Calculated properties

gaseous Si(OH)4, name: tetrahydroxysilane by G0W0@ωB97X-D3(BJ)//ωB97X-D3(BJ) (remark: not checked against measurements) -> negative of the energy of occupied level 7 relative to vacuum, counted from the highest, degenerate levels grouped 31.5 eV, negative of the energy of occupied level 8 relative to vacuum, counted from the highest, degenerate levels grouped 32.6 eV
gaseous AsH2(NCO), name: (isocyanato)arsine by G0W0@ωB97X-D3(BJ)//ωB97X-D3(BJ) (remark: not checked against measurements) -> negative of the energy of occupied level 8 relative to vacuum, counted from the highest, degenerate levels grouped 21.8 eV, negative of the energy of occupied level 9 relative to vacuum, counted from the highest, degenerate levels grouped 28.9 eV, negative of the energy of occupied level 10 relative to vacuum, counted from the highest, degenerate levels grouped 33.8 eV